adsorbed Al(CH3)Cl on θ-CuAl2(101) with mixed Al/Cu termination by r2SCAN+rVV10//rev-vdW-DF2 (remark: the same calculation in rev-vdW-DF2 missed its lab check) => energy of formation from Al(s), CH4(g), HCl(g) and H2(g) -1.45 eV